First-principles data

Within DFT (LDA), CaMg5Zn2 in Immm is found to have a density of states within about 0.4 eV of the Fermi energy of 0.372 states/eV per atom.
S incorporated on the Cl sublattice (2-fold site) in ICl in Cm (1-in-16 replacement) was studied in HSE06+D3, where its calculated largest energy gap near the Fermi level equals 1.753 eV, its calculated energy of the lowest unoccupied state relative to the highest occupied state equals 1.305 eV, its total spin magnetic moment of the cell equals 1 μ_B and its maximum atom-resolved spin moment equals 0.405 μ_B.